Ag8Co (space group I4/mmm); PBEsol (remark: not the ground state); bulk modulus: 122 GPa
GdCuF6 (space group R-3m), on the lattice of LaCuF6; PBEsol; magnetic moment: 1.1 μB per atom
Co3Ni2Cu (space group P3m1); BLYP (remark: doubtful: it includes the strain energy of another functional's geometry); formation energy: 0.1 eV per atom
D022 Ni3Al; PBEsol; mean Fermi velocity: 1.814 10⁵ m/s; shear modulus (Hill average): 77.19 GPa; Young's modulus (Hill average): 205.4 GPa; elastic constant C11: 276.6 GPa; elastic constant C12: 141.5 GPa; elastic constant C13: 188.1 GPa; vs expt.: Ni3Al (L1_2, Pm-3m): shear modulus 77.8 GPa; Ni3Al (Pm-3m): Young's modulus 200 GPa
CrRhPd6 (space group P4/mmm); MACE-MPA-0 (machine-learned potential); shear modulus (Hill average): 65.73 GPa; Young's modulus (Hill average): 172.7 GPa; elastic constant C11: 268.6 GPa; elastic constant C12: 70.66 GPa; elastic constant C13: 127.1 GPa; elastic constant C33: 204.6 GPa
Mo5Cr (space group C2/m), -0.5% uniaxial strain along [010]; PBEsol; volume: 15 Å³ per atom
LaY2O4I (space group P4/mmm); r2SCAN; elastic constant C11: 175.9 GPa; elastic constant C12: 57.85 GPa; elastic constant C13: 20.76 GPa; elastic constant C33: 78.40 GPa; elastic constant C44: -0.09 GPa
Mg5Zr4 (space group I4/mmm), -2% biaxial strain in the (110) plane; HSE06; volume: 22 Å³ per atom